{"compound": "CrFe5Ir2N2", "space_group": "I4/mmm", "method": "DFT (PBEsol)", "remark": "doubtful: two programs disagree under PBEsol", "DOS within ~0.4 eV of E_F [states/eV per atom]": 1.004}
{"compound": "LaScMo10", "space_group": "I4/mmm", "method": "DFT (r2SCAN)", "DOS within ~0.4 eV of E_F [states/eV per atom]": 0.715, "highest phonon frequency at q = 0 for the cell used in the calculation [cm⁻¹]": 260.3, "formation energy referenced to the P4/mmm phases of ScMo5 and LaMo5 [meV atom⁻¹]": 12.13}